Computed values

formula  system  method  remark  result
P21/c HfO₂ with 12.5% of the cations replaced by Gd, charge-balanced by O vacancies at 3.12% site concentration  epitaxially strained to the (001) plane of the polar phase at -2% biaxial strain, in its own lowest-energy orientation, single Hf₂₈Gd₄O₆₂ SQS  r2SCAN+rVV10  -  ECN(Gd) 6.6; mean bond distance of Gd to its bonded neighbours 2.290 Å; ECN(Hf) 6.4; mean bond distance of Hf to its bonded neighbours 2.102 Å; ECN(O) 3.3; mean bond distance of O to its bonded neighbours 2.115 Å
tetragonal HfO₂:Gd,Nb (P42/nmc, 12.5% Gd and 12.5% Nb relative to all cations)  0 GPa, Hf₂₄Gd₄Nb₄O₆₄ quasirandom supercell, single configuration  r2SCAN+rVV10  -  ECN(Gd) 7.8; mean bond distance of Gd to its bonded neighbours 2.344 Å; ECN(Hf) 6.7; mean bond distance of Hf to its bonded neighbours 2.140 Å; ECN(Nb) 4.3; mean bond distance of Nb to its bonded neighbours 1.917 Å
Gd-doped, O-deficient tetragonal ZrO₂ (P42/nmc) with Gd on 6.25% of cation sites and compensating vacancies on 1.56% of O sites  epitaxially strained to the (001) plane of the polar phase at +1% biaxial strain, in its own lowest-energy orientation, single Zr₃₀Gd₂O₆₃ SQS  r2SCAN+rVV10  -  ECN(Gd) 7.6; mean bond distance of Gd to its bonded neighbours 2.356 Å; ECN(Zr) 6.2; mean bond distance of Zr to its bonded neighbours 2.146 Å; ECN(O) 3.2; mean bond distance of O to its bonded neighbours 2.156 Å
polar orthorhombic (Pca21) Hf0.5Zr0.5O2 with Gd on 12.5% of the cation sites and compensating vacancies on 3.12% of the O sites  stress-free, one quasi-random Hf14Zr14Gd4O62 cell  r2SCAN+rVV10  -  ECN(Gd) 6.8; mean bond distance of Gd to its bonded neighbours 2.319 Å; ECN(Hf) 6.5; mean bond distance of Hf to its bonded neighbours 2.122 Å; ECN(Zr) 6.6; mean bond distance of Zr to its bonded neighbours 2.143 Å
tetragonal (P42/nmc) ZrO2 with Gd on 3.12% of the cation sites and F on 1.56% of the anion sites  stress-free, one quasi-random Zr31GdO63F cell  r2SCAN+rVV10  -  ECN(Gd) 7.6; mean bond distance of Gd to its bonded neighbours 2.308 Å; ECN(Zr) 6.6; mean bond distance of Zr to its bonded neighbours 2.155 Å; ECN(O) 3.3; mean bond distance of O to its bonded neighbours 2.157 Å
gadolinium- and gallium-doped Pca2_1 Hf₀.₅Zr₀.₅O₂ with the two dopants on 6.25% and 6.25% of the cation sites respectively and 3.12% of the O sites vacant for charge compensation  0 GPa, Hf₁₄Zr₁₄Gd₂Ga₂O₆₂ quasirandom supercell, single configuration  r2SCAN+rVV10  -  ECN(Gd) 6.8; mean bond distance of Gd to its bonded neighbours 2.311 Å; ECN(Hf) 6.5; mean bond distance of Hf to its bonded neighbours 2.123 Å; ECN(Zr) 6.6; mean bond distance of Zr to its bonded neighbours 2.137 Å
tetragonal (P42/nmc) HfO2 with Gd on 3.12% of the cation sites and Ta on 3.12% of the cation sites  stress-free, one quasi-random Hf30GdTaO64 cell  r2SCAN+rVV10  -  ECN(Gd) 7.7; mean bond distance of Gd to its bonded neighbours 2.324 Å; ECN(Hf) 6.5; mean bond distance of Hf to its bonded neighbours 2.135 Å; ECN(Ta) 4.9; mean bond distance of Ta to its bonded neighbours 1.961 Å
P42/nmc-phase ZrO₂ with 12.5% Gd and 6.25% Si cation substitution, compensated by vacancies on 3.12% of the O sites  0 GPa, Zr₂₆Gd₄Si₂O₆₂ quasirandom supercell, single configuration  r2SCAN+rVV10  the tetragonal cell is distorted, and is tetragonal only on average  ECN(Gd) 7.4; mean bond distance of Gd to its bonded neighbours 2.334 Å; ECN(Zr) 6.5; mean bond distance of Zr to its bonded neighbours 2.146 Å; ECN(Si) 4.0; mean bond distance of Si to its bonded neighbours 1.658 Å
polar orthorhombic (Pca21) Hf₀.₅Zr₀.₅O₂ with Gd on 18.8% of the cation sites and compensating vacancies on 4.69% of the O sites  0 GPa, Hf₁₃Zr₁₃Gd₆O₆₁ quasirandom supercell, single configuration  r2SCAN+rVV10  the polar phase is strongly distorted; a more distorted form of the stress-free polar phase is lower  ECN(Gd) 6.7; mean bond distance of Gd to its bonded neighbours 2.315 Å; ECN(Hf) 6.5; mean bond distance of Hf to its bonded neighbours 2.124 Å; ECN(Zr) 6.3; mean bond distance of Zr to its bonded neighbours 2.136 Å
P42/nmc-phase HfO₂ with 6.25% Gd and 3.12% Ti cation substitution, compensated by vacancies on 1.56% of the O sites  0 GPa, Hf₂₉Gd₂TiO₆₃ quasirandom supercell, single configuration  r2SCAN+rVV10  -  ECN(Gd) 7.8; mean bond distance of Gd to its bonded neighbours 2.345 Å; ECN(Hf) 6.7; mean bond distance of Hf to its bonded neighbours 2.137 Å; ECN(Ti) 4.4; mean bond distance of Ti to its bonded neighbours 1.886 Å
P21/c Hf₀.₅Zr₀.₅O₂ with 12.5% of the cations replaced by Gd, charge-balanced by O vacancies at 3.12% site concentration  epitaxially strained to the (001) plane of the polar phase at -2% biaxial strain, in its own lowest-energy orientation, single Hf₁₄Zr₁₄Gd₄O₆₂ SQS  r2SCAN+rVV10  -  ECN(Gd) 6.6; mean bond distance of Gd to its bonded neighbours 2.292 Å; ECN(Hf) 6.4; mean bond distance of Hf to its bonded neighbours 2.101 Å; ECN(Zr) 6.5; mean bond distance of Zr to its bonded neighbours 2.118 Å